DFT results

Task: estimate the MACE-MPA-0 (machine-learned potential) result for Au4Ag4Ge [I4/mmm, tetragonal].
Answer: elastic constant C44 30.02 GPa, Poisson's ratio (Hill average) 0.411, longitudinal speed of sound in a polycrystal 2.998 km/s, transverse speed of sound in a polycrystal 1.167 km/s and elastic Debye temperature 150.1 K

Q: What does PBEsol give for LuGaSn2 [P4/nmm, tetragonal]?
A: The formation energy is -0.41 eV/atom.

Q: What does SevenNet-0 (machine-learned potential) give for Mn3NiSi4 [R3, rhombohedral]?
A: The formation energy is -0.50 eV/atom.

Task: estimate the M06-SX result for K3Ba6SbAs2O3 [C2/m, monoclinic].
Answer: theoretical smallest direct gap 0.995 eV

Q: What does PBEsol give for Nb2WSi3C6 [P3m1, trigonal] (uniaxially strained by -2% along [1-100])?
A: The volume is 11.8 Å³/atom.

Q: What does r2SCAN give for Mg3Pd4Ga2 [P-3m1]?
A: The volume is 15.4 Å³/atom.

Task: estimate the r2SCAN result for TaNbCo4Mo2 [P-4m2, tetragonal] (under biaxial strain of +1.5% in the (001) plane, other dimensions fixed).
Answer: density of states within about 0.2 eV of the Fermi level 1.343 states/eV per atom, energy relative to the unstrained cell 8.414 meV/atom and mean in-plane stress, positive in tension 6.929 GPa

Q: What does r2SCAN+SOC give for Pt2AgAuGa4 [Pm, monoclinic] (+2% biaxial strain parallel to (010)) (remark: doubtful)?
A: The energy relative to the unstrained cell is 5.240 meV/atom.

Q: What does r2SCAN give for Hg3Zn3SSe5 [P3m1] (+2.4% biaxial strain in the (0001) plane)?
A: The energy relative to the unstrained cell is 8.346 meV/atom and the mean in-plane stress, positive in tension is 2.165 GPa.

Task: estimate the HSEsol result for LiPd2Zn [Fm-3m, cubic].
Answer: density of states within about 0.2 eV of the Fermi level 0.140 states/eV per atom

Task: estimate the r2SCAN result for Ba2FeF6 [I4/mmm, tetragonal] (AFM, alternating (001) planes).
Answer: largest spin moment on one atom 3.689 μB and energy relative to the ferromagnetic start -0.02 meV per Fe atom
As measured, Ba2FeF6 (I4/mmm) has an ordered moment of 3.46 μB (for Fe, 4.2 K).

Task: estimate the r2SCAN result for In4AlPAs4 [Cm, monoclinic] (-1% biaxial strain parallel to (001)).
Answer: theoretical band gap 0.65 eV